Simulation summary

the reaction HCl* → Cl* + H* on Si-terminated tetragonal MoSi2(112) precovered with 4.8 Si per nm², 1.24 nm² cell
functional: harmonic transition-state theory on rev-vdW-DF2
remark: this method missed its lab check on clean surfaces' barriers; an adsorbed state may be short-lived
log10(k_rev/s⁻¹) at 300 °C, per site at unit coverages: -2.0

the reaction AlFI2* → AlFI* + I* on Al/Co-terminated CoAl(110)
functional: harmonic transition-state theory on rev-vdW-DF2
remark: this method missed its lab check on barriers; a bond is so stretched that an adsorbate may be little more than its pieces
log10(k_rev/s⁻¹) at 300 °C, per site at unit coverages: 7.1

NH2(ads) → NH(ads) + H(ads) on Mo(110) with a preadsorbed NH density of 12.5 nm⁻², surface cell area 1.12 nm²
functional: harmonic transition-state theory on rev-vdW-DF2
remark: this method missed its lab check on clean surfaces' barriers; the layer rearranges into a higher form than its reference, and a lower one may exist; the barrier may be too high, as the path starts above the reactants' lowest state
log10(k_rev/s⁻¹) at 300 °C, per site at unit coverages: 1.4

the reaction H2* → 2 H* on Ru(0001) precovered with 5.9 C2H5 per nm², 1.02 nm² cell
functional: harmonic transition-state theory on RPBE//rev-vdW-DF2
remark: getting through the layer probably has a higher barrier; no saddle, as the path falls straight to the products
log10(k_rev/s⁻¹) at 300 °C, per site at unit coverages: 4.6
common logarithm of the reaction probability per surface collision from the gas phase at 300 °C, layer blocking not included: -2.8

SiH2I_ad → SiH2_ad + I_ad on δ-Ni2Si (100) (Ni-terminated, axes b < a < c)
functional: harmonic transition-state theory on rev-vdW-DF2
remark: this method missed its lab check on barriers
log10(k_rev/s⁻¹) at 300 °C, per site at unit coverages: 7.2

elementary step SiIN(CH3)2* + * → N(CH3)2* + SiI* on Si-terminated TiSi2(111) in the C54 phase
functional: harmonic transition-state theory on optB88-vdW//rev-vdW-DF2
remark: the same calculation in rev-vdW-DF2 missed its lab check on barriers; a lower minimum than the products' lies just after the saddle
log10(k_rev/s⁻¹) at 300 °C, per site at unit coverages: 9.6

surface step CH3OH* + F* → CH3O* + HF* on the (111) face of rhodium
functional: harmonic transition-state theory on rev-vdW-DF2
remark: this method missed its lab check on barriers
log10(k_rev/s⁻¹) at 300 °C, per site at unit coverages: 11.4

the reaction WO2F2* → WOF2* + O* on Si-terminated tetragonal WSi2(112)
functional: harmonic transition-state theory on rev-vdW-DF2
remark: this method missed its lab check on barriers; the surface itself rearranges
log10(k_rev/s⁻¹) at 300 °C, per site at unit coverages: 9.1

MoOCl4(ads) → MoOCl3(ads) + Cl(ads) on Si-terminated Mo5Si3(110)
functional: harmonic transition-state theory on RPBE//rev-vdW-DF2
remark: a bond is so stretched that an adsorbate may be little more than its pieces; it probably has a faster way to split
log10(k_rev/s⁻¹) at 300 °C, per site at unit coverages: 1.3

N(CH3)3 loss from AlH2(N(CH3)3)* to give AlH2* + N(CH3)3* on iridium (111)
functional: harmonic transition-state theory on RPBE//rev-vdW-DF2
remark: a bond is so stretched that an adsorbate may be little more than its pieces
log10(k_rev/s⁻¹) at 300 °C, per site at unit coverages: 8.2

CH3CH* → CH3* + CH* over the Si-terminated (011) facet of PtSi (b < a < c)
functional: harmonic transition-state theory on rev-vdW-DF2
remark: this method missed its lab check on barriers; the surface itself rearranges
log10(k_rev/s⁻¹) at 300 °C, per site at unit coverages: -7.1

the reaction hfac* → CF3C(O)CC(CF3)O* + H* on Al-terminated θ-CuAl2(001), hfac: hexafluoroacetylacetonate
functional: harmonic transition-state theory on r2SCAN+rVV10//rev-vdW-DF2
remark: the same calculation in rev-vdW-DF2 missed its lab check on barriers; the saddle has no imaginary mode on a rigid slab; the surface itself rearranges; a much lower path may exist
log10(k_rev/s⁻¹) at 300 °C, per site at unit coverages: 2.5